When PbSnO3 (Cmcm) (on the lattice of PbGeO3) is calculated with r²SCAN+rVV10, the Hill-averaged shear modulus G_H is 76.12 GPa, the polycrystalline Young's modulus (Hill) is 206.8 GPa, the Poisson's ratio (Voigt–Reuss–Hill average) is 0.359, the polycrystalline P-wave velocity is 5.794 km/s and the transverse acoustic velocity v_T in polycrystalline form is 2.720 km/s.
When YSc₃InN₅ (Cmmm, orthorhombic) is calculated with GGA-PBEsol, the energy difference ΔE with respect to the I4mm ordered configuration is 6.484 meV/atom.